crystal, method, remark, result
a single Na adatom on Rh(110), DFT-PBEsol, the same calculation in r2SCAN+rVV10 missed its lab check on barriers, "E_a for hopping along the fast-diffusion direction 0.102 eV; surface migration energy by the hopping mechanism, second easiest direction 0.446 eV"
a single Cl adatom on bare NiAl(110), RPBE, the same calculation in r2SCAN+rVV10 missed its lab check on barriers, "E_a for hopping along the fast-diffusion direction 0.046 eV; surface migration energy by the hopping mechanism, second easiest direction 0.192 eV"
a single Os adatom on monolayer WSe2, r²SCAN+rVV10, "this method missed its lab check on barriers; the adatom is metastable, as it's lower once it enters or rearranges the surface; assumes that the spin changes freely along the path", E_a for hopping along the fast-diffusion direction 1.058 eV
single Co adatom on the Cu(111) surface alloy with 25 at.% Au in the outermost layer, RPBE, not checked against measurements; the added element's arrangement is assumed, E_a for hopping along the fast-diffusion direction 0.244 eV